## α-cristobalite SiO2(101) with a surface OCH3 density of 4.9 nm⁻², (dimethylamino)trimethylsilane adsorbed, surface cell area 1.63 nm²
transition-state theory on optB88-vdW//r2SCAN+rVV10 results
remark: not checked against measurements; a lower, reacted state exists
log10 of the rate coefficient for molecular desorption in s⁻¹ at 150 °C: 11.3
log10 of the rate coefficient for molecular desorption in s⁻¹ at 250 °C: 12.5

## bare Cu(111), tricarbonyl(2,3-dimethylbutadiene)ruthenium adsorbed on a full inhibitor layer of acetic acid (bound by AcOH → C2H3O2* + ½ H2; 6.7 per nm²), less one molecule per cell,, 1.48 nm² cell
transition-state theory on optB88-vdW//r2SCAN+rVV10 results
remark: not checked against measurements; the inhibitors move aside, over an unknown barrier; with estimated vibrations
log10 of the rate coefficient for molecular desorption in s⁻¹ at 150 °C: 10.4
log10 of the rate coefficient for molecular desorption in s⁻¹ at 250 °C: 12.0
log10 of the rate coefficient for molecular desorption in s⁻¹ at 350 °C: 13.0

## a-Si3N4 with 4.3 NH2/nm² and 4.3 NH/nm², (benzene)(1,3-cyclohexadiene)ruthenium adsorbed on a full inhibitor layer of acetylacetone (enol) (bound by Hacac + NH2* → C5H7O2* + NH3; 3.4 per nm²), surface cell area 1.16 nm²
transition-state theory on r2SCAN+rVV10 results
remark: not checked against measurements; one patch of a glass that a learned potential made; the slab has a lower form; with estimated vibrations
log10 of the rate coefficient for molecular desorption in s⁻¹ at 150 °C: 11.9

## amorphous Al2O3 surface bearing 7.2 OH groups per nm², H2 adsorbed on a full inhibitor layer of hexamethyldisilazane (bound by SiMe3(NHSiMe3) + H* → SiC3H9* + SiC3H11N; 2.7 per nm²), surface cell area 1.11 nm²
transition-state theory on ωB97M-V//r2SCAN+rVV10 results
remark: r2SCAN+rVV10 missed its lab check on layers' densities and losses; one patch of a glass that a learned potential made; the slab has a lower form
log10 of the rate coefficient for molecular desorption in s⁻¹ at 450 °C: 13.1

## amorphous TiO2 with 4.1 OH per nm², tetrakis(dimethylamido)hafnium adsorbed on a full inhibitor layer of (dimethylamino)trimethylsilane (bound by SiMe3(NMe2) + H* → SiC3H9* + C2H7N; 3.4 per nm²), 1.46 nm² cell
transition-state theory on r2SCAN+rVV10 results
remark: not checked against measurements; one patch of a glass that a learned potential made; with estimated vibrations
log10 of the rate coefficient for molecular desorption in s⁻¹ at 150 °C: 12.8

## pristine W(110), bis(ethylcyclopentadienyl)ruthenium adsorbed on a full inhibitor layer of butylphosphonic acid (bound by BuPO3H2 → PC4H10O3* + ½ H2; 5.4 per nm²), surface cell area 1.48 nm²
transition-state theory on r2SCAN+rVV10 results
remark: not checked against measurements; with estimated vibrations
log10 of the rate coefficient for molecular desorption in s⁻¹ at 150 °C: 12.5

## pristine Ru(0001), tricarbonyl(trimethylenemethane)ruthenium adsorbed on a full inhibitor layer of butanethiol (bound by BuSH → C4H9S* + ½ H2; 5.7 per nm²), less one molecule per cell,, surface cell area 1.57 nm²
transition-state theory on r2SCAN+rVV10 results
remark: not checked against measurements; the adsorbed precursor has a lower state, perhaps behind a barrier; with estimated vibrations
log10 of the rate coefficient for molecular desorption in s⁻¹ at 150 °C: 12.7

## pristine Mo(110), tetrakis(dimethylamido)hafnium adsorbed on a full inhibitor layer of pyridine (bound by pyridine → C5H4N* + ½ H2; 4.6 per nm²), less one molecule per cell,, surface cell area 1.54 nm²
transition-state theory on optB88-vdW//r2SCAN+rVV10 results
remark: not checked against measurements; with estimated vibrations
log10 of the rate coefficient for molecular desorption in s⁻¹ at 150 °C: 10.9
log10 of the rate coefficient for molecular desorption in s⁻¹ at 250 °C: 12.5